Calculations on an In atom (with a share of the trapped electrons; neighbours O at 2.13, 2.26, 2.32, 2.33 and 2.60 Å; nearest metal In at 2.93 Å; 2.01 Å from the defect) at an O vacancy holding one H (charge -1; as H on metal; the missing O was bonded to 2 In, 1 Ga and 1 Zn; nearest metals In at 1.6 Å, In at 2.0 Å, Zn at 2.2 Å, Ga at 3.3 Å and Ga at 3.4 Å) in amorphous InGaZnO4 with HSE06 on r2SCAN geometries (remark: such values missed their lab check, which had only other elements; a learned potential made the glass; metals trap two of the electrons, and in HSE06 such forms are almost never as stable as charge +1) yield a C_Q(¹¹⁵In) of -290 MHz and a η (EFG) of 0.81.
With HSE06 on r2SCAN geometries, we obtain for an In atom (bonded to 5 O; 3.50 Å from the defect) at interstitial H (charge -1; as H on metal; nearest metals In at 1.7 Å, In at 2.2 Å, Zn at 2.3 Å, Zn at 3.4 Å and In at 3.5 Å) in amorphous 10:1:1 indium-gallium-zinc oxide (remark: such values missed their lab check, which had only other elements; a learned potential made the glass; usually not the lowest form at this charge; includes a lasting rearrangement of the glass) a C_Q(¹¹⁵In) of -161 MHz.
With LAK on r2SCAN geometries, we obtain for an In atom (bonded to 6 O; 3.68 Å from the defect) at an O vacancy holding one H (charge +1; as H on metal; the missing O was bonded to 1 In, 1 Ga and 2 Zn; nearest metals In at 2.0 Å, Zn at 2.3 Å, Zn at 2.4 Å, Ga at 2.7 Å and Zn at 3.5 Å) in amorphous In-Ga-Zn oxide (In:Ga:Zn = 1:1:2) (remark: such values missed their lab check, which had only other elements; a learned potential made the glass; includes a lasting rearrangement of the glass) a C_Q(¹¹⁵In) of 227 MHz.
With HSE06 on r2SCAN geometries, we obtain for an In atom (bonded to 5 O at 2.02 to 2.27 Å) in amorphous In-Ga-Zn oxide (In:Ga:Zn = 3:1:2) (defect-free, quenched sample 6) (remark: such values missed their lab check, which had only other elements; a learned potential made the glass) a C_Q(¹¹⁵In) of -348 MHz.
With LAK on r2SCAN geometries, we obtain for an In atom (with a share of the trapped electrons; neighbours O at 2.12, 2.14, 2.20 and 2.63 Å; nearest metal In at 2.69 Å; 2.9 Å from the defect) at interstitial H (charge -1; as a hydroxyl; nearest metals In at 2.4 Å, In at 2.4 Å, In at 2.5 Å, In at 2.9 Å and Ga at 3.0 Å) in amorphous In-Ga-Zn oxide (In:Ga:Zn = 4:1:1) (remark: such values missed their lab check, which had only other elements; a learned potential made the glass; metals trap two of the electrons, and in HSE06 such forms are almost never as stable as charge +1; includes a lasting rearrangement of the glass) a C_Q(¹¹⁵In) of -339 MHz and a η (EFG) of 0.67.
Calculations on an In atom (bonded to 5 O; to 6 O without the defect; 2.95 Å from the defect) at interstitial H (charge +1; as a hydroxyl; nearest metals Ga at 2.5 Å, In at 2.7 Å, In at 3.0 Å, In at 3.3 Å and Zn at 3.5 Å) in amorphous 2:1:1 indium-gallium-zinc oxide with LAK on r2SCAN geometries (remark: such values missed their lab check, which had only other elements; a learned potential made the glass) yield a C_Q(¹¹⁵In) of 298 MHz.
With r2SCAN, we obtain for an In atom (bonded to 5 O; to 4 O without the defect; 3.78 Å from the defect) at interstitial H (charge +1; as a hydroxyl; nearest metals In at 2.5 Å, In at 2.7 Å, In at 2.7 Å, Zn at 2.8 Å and Zn at 2.9 Å) in amorphous In-Zn-O with In:Zn = 1:1 (remark: such values missed their lab check, which had only other elements; a learned potential made the glass; includes a lasting rearrangement of the glass) a C_Q(¹¹⁵In) of -382 MHz and a η (EFG) of 0.49.
Calculations on an In atom (bonded to 6 O at 2.13 to 2.24 Å) in amorphous In-Ga oxide (In:Ga = 1:1) (defect-free, quenched sample 1) with LAK on r2SCAN geometries (remark: such values missed their lab check, which had only other elements; a learned potential made the glass) yield a C_Q(¹¹⁵In) of -63 MHz.